Calculated properties

When ordered Si0.625Ge0.375 (P-43m) (under uniaxial strain of -2.25% in the [110] direction, other dimensions fixed) is calculated with GW (G₀W₀@PBEsol), the calculated smallest valence-to-conduction band gap at the same k-point is 0.663 eV.